HfSiO4 (I41/amd), La on Hf's site next to Y on Hf's site, in its lowest form at each charge by DFT-HSE06 (remark: the supercell may bias an open shell's anisotropy; not checked against measurements) -> lowest principal value of the elastic dipole (positive if it expands the crystal) (charge +1, Fermi level at the valence band top) 34.8 eV, middle principal value of the elastic dipole (positive if it expands the crystal) (charge +1, Fermi level at the valence band top) 40.2 eV, highest principal value of the elastic dipole (positive if it expands the crystal) (charge +1, Fermi level at the valence band top) 47.0 eV
quartz-type GeO₂, nitrogen–nitrogen defect pair (N_{O}–N_{O}), lowest-energy structure taken separately for each charge by DFT-HSE06 (remark: the pair may not be bound; not checked against measurements) -> lowest principal value of the elastic dipole (positive if it expands the crystal) (charge -2, Fermi level at the valence band top) -1.6 eV, middle principal value of the elastic dipole (positive if it expands the crystal) (charge -2, Fermi level at the valence band top) 1.7 eV, highest principal value of the elastic dipole (positive if it expands the crystal) (charge -2, Fermi level at the valence band top) 2.2 eV
cubic Y2O3 (Ia-3), Hf on Y's site next to a vacancy of Y, in its lowest form at each charge by DFT-r2SCAN (remark: not checked against measurements) -> lowest principal value of the elastic dipole (positive if it expands the crystal) (charge -2, Fermi level at the valence band top) -3.6 eV, middle principal value of the elastic dipole (positive if it expands the crystal) (charge -2, Fermi level at the valence band top) 0.5 eV, highest principal value of the elastic dipole (positive if it expands the crystal) (charge -2, Fermi level at the valence band top) 8.8 eV
β-Ga2O3 (C2/m), Hf on Ga's site next to Mg on Ga's site, in its lowest form at each charge by DD-r2SCAN (remark: the supercell may bias an open shell's anisotropy; not checked against measurements) -> lowest principal value of the elastic dipole (positive if it expands the crystal) (charge +1, Fermi level at the valence band top) 12.6 eV, middle principal value of the elastic dipole (positive if it expands the crystal) (charge +1, Fermi level at the valence band top) 15.1 eV, highest principal value of the elastic dipole (positive if it expands the crystal) (charge +1, Fermi level at the valence band top) 17.2 eV